AuBiSbF12 (space group #1) was studied in LDA, where its density of states within about 0.4 eV of the Fermi energy equals 0.176 states/eV per atom. A Sn atom occupying a S lattice site (site 2 of 3) in Cu2C3S3 (space group #2) (site fraction 1/12) was studied in r2SCAN, where its density of states within about 0.4 eV of the Fermi energy equals 0.234 states/eV per atom. Within r2SCAN, a neutral Nb vacancy (site 4 of 6) in Nb8AsP7 (space group #38) (32 atoms/cell) is found to have a density of states within about 0.4 eV of the Fermi energy of 0.402 states/eV per atom. Within HLE17, an Y atom occupying a W lattice site in ω-WB2 (25% Y doping) is found to have a density of states within about 0.4 eV of the Fermi energy of 0.271 states/eV per atom. Within optPBE-vdW, Sr2Cu2GeSi (space group #99) is found to have a density of states within about 0.4 eV of the Fermi energy of 0.527 states/eV per atom. A neutral Al vacancy in BaMgZn2Al2 (space group P-3m1) (24-atom cell) was studied in AM05, where its density of states within about 0.4 eV of the Fermi energy equals 0.494 states/eV per atom. Within r2SCAN, neutral antisite Sn on the Ti sublattice (11-fold site) in Ti6GaSn2 (space group #157) (27 atoms/cell) is found to have a density of states within about 0.4 eV of the Fermi energy of 0.815 states/eV per atom. Within r2SCAN, a neutral In vacancy (site 2 of 3) in In3Ga3N4As2 (space group #156) (36 atoms/cell) is found to have a density of states within about 0.4 eV of the Fermi energy of 0.111 states/eV per atom.